We ran harmonic transition-state theory on optB88-vdW//rev-vdW-DF2 on the reaction Mo((CH3)3CN)2(N(CH3)2)2* → Mo((CH3)3CN)(N(CH3)2)2* + (CH3)3CN* on Si-terminated tetragonal MoSi2(112) precovered with 3.6 I per nm² (1.65 nm² cell) (remark: the same calculation in rev-vdW-DF2 missed its lab check on clean surfaces' barriers; the surface itself rearranges; may be too fast, as any rise to the separated fragments isn't counted) and found that its log10(k1/s⁻¹), forward step, T = 200 °C is -10.6, its log10(k1/s⁻¹), forward step, T = 300 °C is -6.5, its log10(k1/s⁻¹), forward step, T = 400 °C is -3.7 and its log10 of the reactive sticking probability at 300 °C, assuming no blocking by the layer is -7.1.

We ran finite-field PBEsol on those unreacted O-H bonds that were held in place (3 per cell) around the step O-Ru(C5H5)(CO)2* + H2O → O-Ru(OH)(CO)2* + CpH (earlier: RuCpEt(CO)2 binds at O-H and loses Et as C2H6) on Q³ α-cristobalite SiO2(101) surface (4.9 SiOH nm⁻²) (1.6 nm² cell) (remark: not checked against measurements; the product may have lower forms; each bond is taken as a local mode) and found that its summed IR stretch intensity (after the step, E ⊥ surface) is 22 km/mol.

We ran RPBE on rescaled r²SCAN geometries on a freestanding 1.18-nm-thick (111)-oriented thin film of cubic Mo in No. 229 (13 atomic layers, with 5.8 N atoms/nm² adsorbed in an ordered layer on the top face) and found that its DOS at EF per conductor atom is 0.845 states/(eV atom).

We ran DFT-HSE06 on the complex formed by a H interstitial and a substitutional Si dopant in cubic diamond (C) (net spin 0 μB at charge +1 and 1 μB at charge 0, in a metastable form at charge +1) (remark: the pair isn't bound at some charges) and found that its E(1+/0) - E_VBM is 1.98 eV and its E_CBM - E(1+/0) is 3.32 eV.

When the step along [1-12] on the (110) surface of Rh in Fm-3m (unreconstructed, one layer high, from the vicinal (7 5 -1) surface with terraces 6.5 Å wide, for the Rh atom with 8 neighbours within 3.20 Å) is calculated with DFT-PBEsol, the outward relaxation perpendicular to the vicinal surface relative to the bulk-terminated position is -0.08 Å, the average bond length change relative to bulk is -1.4 % and the centre of the occupied d band (εd − EF) is -2.52 eV.

We ran DFT-HSE06 on P on Si's site next to Y on Zr's site in ZrSiO4 in I41/amd (charge +1, spin 1/2, about Cs symmetry, nucleus: P with 4 O at 1.53 to 1.54 Å, part of the defect, 5.29 Å from the atom with the most spin) (remark: the isotropic part lacks core polarization) and found that its weakest principal phosphorus-31 hyperfine coupling is -0.23 MHz, its ³¹P principal hyperfine coupling constant (intermediate in magnitude) is -0.24 MHz and its ³¹P HFC Azz (principal value of largest magnitude) is 0.25 MHz.

When the gas-phase protolysis Ir(CH2CHCHCH2)Cp + N2H4 → Ir(CH2CHCHCH2)(NH2NH) + CpH is calculated with ωB97M-V//ωB97X-D3(BJ) (remark: this method missed its lab check on activation energies; the saddle lies below the separated products), the enthalpy of the singlet transition state relative to the separated reactants at 298 K is 144.0 kJ/mol.

When the reaction Ir(Me-amd)(CO)2* + O* → Ir(CH3NC(CH3)NCH2)(CO)2* + OH* on Ir(111) precovered with 7.4 O per nm² (1.61 nm² cell, Me-amd: N,N'-dimethylacetamidinate) is calculated with rev-vdW-DF2 (remark: this method missed its lab check on clean surfaces' barriers), the Ea relative to separately adsorbed reactants is 0.97 eV.